compound	symmetry	theory	result
RbErTe4	P4/nbm, #125	r2SCAN+rVV10	basal-plane hole effective mass 0.26 m_0; mh* (∥ c) 42 m_0
ordered Mg0.5Zn2.5Ag2	P4/mmm, #123	DFT-r2SCAN	Bader volume averaged over Mg sites 6.1 Å3; Bader volume averaged over Ag sites 18.2 Å3; Bader volume averaged over Zn sites 15.8 Å3
NbNiGa	P63/mmc	DFT-r2SCAN	ratio of absorption cross-section to particle volume for a small sphere suspended in water at wavelengths of 400 to 700 nm 13 μm²/μm³; ratio of absorption cross-section to particle volume for a small sphere suspended in water at wavelengths of 700 to 1350 nm 4.2 μm²/μm³
NbNiSe3	P21/m, #11	r2SCAN+rVV10	stiffness coefficient c44 13.1 GPa; stiffness coefficient c55 10.4 GPa; stiffness coefficient c66 30.4 GPa; stiffness coefficient c15 5.6 GPa; stiffness coefficient c25 4.2 GPa; stiffness coefficient c35 -1.2 GPa
C14H14CoN8O2	P21/c	r2SCAN+rVV10	stiffness coefficient c46 -7.7 GPa
PtAl3	Cmcm, #63	DFT-r2SCAN	enthalpy of formation -0.68 eV per atom
Sr2PdGe3	Fmmm, #69	DFT-r2SCAN	unscreened Drude plasma energy 3.08 eV; minimum unscreened plasma energy over polarizations 1.87 eV; energy of the lowest plasmon mode 12.66 eV; solar absorptance of an opaque sample 56 %; T_lum (film thickness 10 nm) 36 %; hyperbolic bandwidth 0.12 eV
Mg6Rh5Ir	Immm	DFT-r2SCAN	rhodium 4d occupation number per atom 8.8; occupied Rh 4d band centre relative to EF -1.72 eV; iridium 5d occupation number per atom 8.6; occupied Ir 5d band centre relative to EF -1.87 eV
Sr2ScO4	I4/mmm, #139	DFT-r2SCAN	hyperbolic bandwidth 0.35 eV; average imaginary part of the interband relative permittivity (800–2500 nm) 4.9
Y6TeSe3S2	C2/m, #12	DFT-r2SCAN	electronic density of states at the Fermi level N(EF) 0.45 per eV per atom
Ba2BiNiO6	Fm-3m, #225	r2SCAN+U	net spin moment 0.10 Bohr magnetons per atom
Sc6Si2BiSe3	C2/m, #12	DFT-r2SCAN	electronic density of states at the Fermi level N(EF) 0.24 per eV per atom
KEuCu2Te4	P4mm, #99	r2SCAN+rVV10	occupied Cu 3d band centre relative to EF -2.47 eV; tellurium 5s occupation number per atom 1.8; occupied Te 5s band centre relative to EF -11.59 eV; tellurium 5p occupation number per atom 4.5; occupied Te 5p band centre relative to EF -3.23 eV
SrAg2MnV2O8	C2/c	r2SCAN+U	magnetization 0.31 T
Zr2CoPTe	P63/mmc	DFT-r2SCAN	Bader volume averaged over Zr sites 14.7 Å3; Bader volume averaged over Co sites 13.4 Å3; Bader volume averaged over P sites 18.3 Å3; Bader volume averaged over Te sites 32.4 Å3
Ag4ClF3	Pmmn	DFT-r2SCAN	mean atomic volume 16.2 Å3/atom
NaCuF4	Cmc21	DFT-r2SCAN	mh* (∥ c) 3.8 m_0; effective mass of holes in the b direction 48 m_0
KSrCeCl6	P-31c, #163	r2SCAN+U	separation of the two highest valence bands in the VBM spin channel 0.00 eV; magnitude of the VBM offset between spin channels 2.19 eV
C30H10Eu4O26	P-1, #2	DFT-HSE06	computed smallest valence-to-conduction band separation at the same k-point 2.18 eV
RbTiP2O7	P21/c	r2SCAN+U	stiffness coefficient c44 25.4 GPa; stiffness coefficient c55 31.6 GPa; stiffness coefficient c66 62.4 GPa; stiffness coefficient c15 2.1 GPa; stiffness coefficient c25 6.1 GPa; stiffness coefficient c35 -0.7 GPa
BiCoRhO6	P312, #149	r2SCAN+U	size of the spin moment per rhodium atom with spin-orbit interaction included 0.54 Bohr magnetons; net spin magnetisation including spin-orbit coupling 1.30 μB per formula unit
PdIn5	Pmma	DFT-r2SCAN	ratio of absorption cross-section to particle volume for a small sphere suspended in water at wavelengths of 400 to 700 nm 7.7 μm²/μm³; ratio of absorption cross-section to particle volume for a small sphere suspended in water at wavelengths of 700 to 1350 nm 1.8 μm²/μm³
NiHf2S4	Cm, #8	DFT-r2SCAN	r2SCAN-calculated gap in the absence of spin-orbit effects 0.29 eV
SrSnAs	P4/nmm, #129	r2SCAN+rVV10	K0 44 GPa